transition-state theory on rev-vdW-DF2//r2SCAN+rVV10 gives tetrakis(dimethylamido)hafnium adsorbed on a full inhibitor layer of aniline (bound by aniline → aniline*; 1.8 per nm²), less one molecule per cell, on bare Pt(111) (1.67 nm² cell) (remark: not checked against measurements; with estimated vibrations) a Arrhenius activation energy of molecular desorption (250 °C) of 1.96 eV, a log10 of the rate constant of molecular desorption in s⁻¹ (150 °C) of -0.5, a log10 of the rate constant of molecular desorption in s⁻¹ (250 °C) of 4.0 and a log10 of the rate constant of molecular desorption in s⁻¹ (350 °C) of 7.1. ωB97M-V//ωB97X-D3(BJ) gives the gas-phase dissociative ionization e⁻ + SiI(OMe)2 → SiI(OMe)⁺ + OCH3 + 2 e⁻ (remark: not checked against measurements) a thermochemical threshold energy at 0 K of 11.49 eV.